{"formula": "YPt2Si2", "sg": "No. 129", "xc": "WC", "DOS within ~0.2 eV of E_F [states/eV per atom]": 0.491}
{"formula": "rocksalt LaS", "sg": "No. 225", "case": "at 1 GPa", "xc": "WC", "DOS within ~0.2 eV of E_F [states/eV per atom]": 0.542, "average Fermi velocity [10⁵ m/s]": 7.264}
{"formula": "rutile-type IrO2", "case": "+2% equibiaxial strain in (110), other strain components zero", "xc": "r²SCAN", "DOS within ~0.2 eV of E_F [states/eV per atom]": 0.522, "total energy per atom referenced to zero strain [meV/atom]": 19.95, "half-trace of the in-plane stress tensor (compression negative) [GPa]": 14.45}
{"formula": "Hf4Al2CN", "sg": "No. 164", "xc": "WC", "DOS within ~0.2 eV of E_F [states/eV per atom]": 0.353}
{"formula": "Sr2TiNbO6", "sg": "No. 123", "case": "ε_[100] = +1.5%, uniaxial", "xc": "PW91", "DOS within ~0.2 eV of E_F [states/eV per atom]": 0.204}
{"formula": "WNbSe3Te", "sg": "No. 156", "xc": "PBEsol", "DOS within ~0.2 eV of E_F [states/eV per atom]": 0.503}
{"formula": "WReTe4", "case": "two-dimensional structure", "xc": "PBEsol", "DOS within ~0.2 eV of E_F [states/eV per atom]": 0.342}
{"formula": "Mo", "sg": "Fm-3m", "xc": "PBE+SOC", "DOS within ~0.2 eV of E_F [states/eV per atom]": 1.308, "average Fermi velocity [10⁵ m/s]": 5.246, "total energy with respect to the body-centered cubic phase [meV/atom]": 425.0}
{"formula": "TaWTe4", "case": "sheet, +1% biaxial strain in its plane", "xc": "LDA+SOC", "DOS within ~0.2 eV of E_F [states/eV per atom]": 0.639}
{"formula": "Ga4NPSb2", "sg": "No. 160", "case": "at 1 GPa", "xc": "PBEsol", "DOS within ~0.2 eV of E_F [states/eV per atom]": 0.159}
{"formula": "BiO2", "sg": "No. 136", "case": "ε_[001] = +3.6%, uniaxial", "xc": "WC", "DOS within ~0.2 eV of E_F [states/eV per atom]": 0.369}
{"formula": "Zr5C2N3", "sg": "No. 166", "xc": "r²SCAN+rVV10", "DOS within ~0.2 eV of E_F [states/eV per atom]": 0.234}
{"formula": "WReS4", "sg": "No. 187", "xc": "r²SCAN", "DOS within ~0.2 eV of E_F [states/eV per atom]": 0.581}
{"formula": "CoRu", "sg": "No. 156", "xc": "PBE", "DOS within ~0.2 eV of E_F [states/eV per atom]": 1.417, "spin polarisation near the Fermi level [%]": -18.04, "largest local spin magnetic moment μ_spin [μ_B]": 1.591}
{"formula": "Ta2CN", "sg": "No. 123", "xc": "PBEsol", "DOS within ~0.2 eV of E_F [states/eV per atom]": 0.362, "average Fermi velocity [10⁵ m/s]": 9.686}
{"formula": "VNbS4", "sg": "No. 119", "xc": "PBEsol", "DOS within ~0.2 eV of E_F [states/eV per atom]": 0.493, "ΔE relative to Cmmm [meV/atom]": 77.24}
{"formula": "In2PSb", "sg": "No. 160", "xc": "PBEsol", "DOS within ~0.2 eV of E_F [states/eV per atom]": 0.052}
{"formula": "TaVN2", "sg": "No. 156", "xc": "r²SCAN", "DOS within ~0.2 eV of E_F [states/eV per atom]": 0.337, "average Fermi velocity [10⁵ m/s]": 2.872}
{"formula": "TaMoO4", "case": "two-dimensional structure, in-plane ε_xx = ε_yy = -1.5%", "xc": "LDA+U", "DOS within ~0.2 eV of E_F [states/eV per atom]": 0.318}
{"formula": "HgZnOS", "sg": "No. 156", "xc": "vdW-DF-cx", "DOS within ~0.2 eV of E_F [states/eV per atom]": 0.172, "average Fermi velocity [10⁵ m/s]": 2.000}
{"formula": "Co2NiAl", "sg": "No. 47", "xc": "r²SCAN+rVV10", "DOS within ~0.2 eV of E_F [states/eV per atom]": 0.803, "average Fermi velocity [10⁵ m/s]": 2.728, "spin polarisation near the Fermi level [%]": -56.01, "largest local spin magnetic moment μ_spin [μ_B]": 1.579}
{"formula": "SnTe", "sg": "No. 225", "case": "fixed GeTe cell", "xc": "PBEsol", "remark": "doubtful", "DOS within ~0.2 eV of E_F [states/eV per atom]": 0.121}
{"formula": "In2Al2AsSb3", "sg": "No. 160", "xc": "PBEsol", "DOS within ~0.2 eV of E_F [states/eV per atom]": 0.032}
{"formula": "In2GaSb3", "sg": "No. 156", "xc": "r²SCAN", "remark": "doubtful", "DOS within ~0.2 eV of E_F [states/eV per atom]": 0.021}